Simulation summary

| Crystal | Symmetry | Case | Functional | Remark | Energy of substitution [eV] |
|---|---|---|---|---|---|
| HfIn2 | P4/mmm | substitutional Sn on the In site (Sn_In), 1 in every 16 substituted | rMS-RPBEl | doubtful: it includes the strain energy of another functional's geometry | -0.38 |
| LaB2C | R-3m | substitutional Y on the La site (Y_La) (3-fold site), 1 in every 6 substituted | HSE06 hybrid DFT | - | -0.31 |
| RhSn | P-3m1 | substitutional Cu on the Rh site (Cu_Rh), 1 in every 18 substituted | MACE-MPA-0 (machine-learned potential) | - | 0.97 |
| YZr2N3 | I4/mmm | substitutional O on the N site (O_N) (next to 1 Y and 5 Zr), 1 in every 15 substituted | GAM | doubtful | -2.11 |
| Zr2Ta2MoC5 | C2/m | substitutional P on the C site (P_C) (next to 6 Ta), 1 in every 15 substituted | r2SCAN+SOC | doubtful: it includes the strain energy of another functional's geometry | 1.44 |
| geikielite (MgTiO3) | - | substitutional Au on the Mg site (Au_Mg), 1 in every 8 substituted | DFT (PBEsol) | doubtful: the cell isn't fully relaxed | 7.52 |
| InAl3P4 | P-4m2 | substitutional Hg on the Al site (Hg_Al) (site 1 of 2), 1 in every 12 substituted | DFT (PBEsol) | - | 2.15 |
| GaAl3P2As2 | P-4m2 | substitutional Ge on the Al site (Ge_Al) (next to 4 As), 1 in every 12 substituted | TPSS | doubtful: it includes the strain energy of another functional's geometry | 1.69 |
| MoNiAs | P-62m | substitutional Pb on the As site (Pb_As) (3-fold site), 1 in every 9 substituted | PET-MAD-S 1.6 (machine-learned potential) | - | 2.91 |
| CsLiHgSe2 | I-4m2 | substitutional Mg on the Li site (Mg_Li), 1 in every 5 substituted | DFT-LDA | doubtful: it includes the strain energy of another functional's geometry | 0.76 |
| Cd3Tl2Sb3 | P-1 | Al substituting for Cd (3-fold site), 1 in 12 | DFT (PBEsol) | - | 0.31 |
| BaYBSe4 | P2_1/m | substitutional Cl on the Se site (Cl_Se) (site 1 of 3), 1 in every 16 substituted | HSE06 hybrid DFT | - | -0.09 |
| β-MoB2 | R-3m | substitutional Mn on the Mo site (Mn_Mo), 1 in every 8 substituted | r2SCAN meta-GGA | doubtful: a missing or small moment may come from starting with too little spin, or none | 1.24 |
| alpha-Mg2C3 | - | substitutional Ni on the C site (Ni_C) (2-fold site), 1 in every 24 substituted | revTPSS | doubtful: it includes the strain energy of another functional's geometry | 3.75 |
| Mg2CdZnS4 | I-42m | substitutional Hg on the Cd site (Hg_Cd), 1 in every 5 substituted | r2SCAN meta-GGA | - | 1.19 |
| LaY2Ga6 | P-31m | Sn substituting for Ga, 1 in 18 | PET-MAD-S 1.6 (machine-learned potential) | - | 0.44 |